Simulation summary

CaNa4O6U (Fdd2, orthorhombic) by DFT-r2SCAN -> density 4.81 g/cm³, cohesive energy 5.07 eV/atom
CrF6Mg (R-3, rhombohedral), reaction: release_F2 by the RPA on a reaction (on r2SCAN's orbitals) -> energy to give off F2 by the RPA 1.53 eV per molecule
CdIn4SSb4 (11-26) surface (R3m, rhombohedral) by DFT-r2SCAN -> surface energy 0.53 J/m2
zinc-blende GaBi (F-43m), start: r²SCAN by G0W0's levels and their symmetry (from r2SCAN, with HSE06's spin-orbit coupling) -> margin of the class by G0W0 1.97 eV, inversion energy by G0W0 (negative if inverted) -1.97 eV
Pb2O3 (P21/c) by G0W0@r2SCAN (with r2SCAN's spin-orbit coupling added) -> computed least direct gap by G0W0 with spin-orbit coupling 2.31 eV, computed excess of the least direct gap over the band gap by G0W0 with spin-orbit coupling 0.09 eV
Ca2OP2Sr2 (I4/mmm, tetragonal) by diffusion Monte Carlo on cohesion (with LDA's fixed nodes) -> cohesive energy by diffusion Monte Carlo 4.25 eV per atom
Heusler Co2MnSb (Fm-3m, cubic) by DFT-r2SCAN -> largest atomic moment 3.60 μB, magnetisation 1.31 T, size of the spin polarisation at Fermi level 100 %, lead of parallel spins over the best other order 210 meV per magnetic atom
LiAlSe2 (I-42d) by DFT-r2SCAN -> net magnetic moment 0.00 μB/atom